First-principles data

[DFT-PBEsol] Co2Ni2GeSi3 in Pm: lattice constant a = 5.217 Å, lattice constant b = 3.158 Å, lattice constant c = 5.787 Å, density = 6.829 g/cm³, mean distance to the nearest neighbour = 2.270 Å, β of the conventional cell = 90.03 °
[DFT-PBE] Ga8As5Sb3 in Cm: lattice constant a = 13.93 Å, lattice constant b = 4.203 Å, lattice constant c = 14.54 Å, density = 5.142 g/cm³, mean distance to the nearest neighbour = 2.531 Å, β of the conventional cell = 100.1 °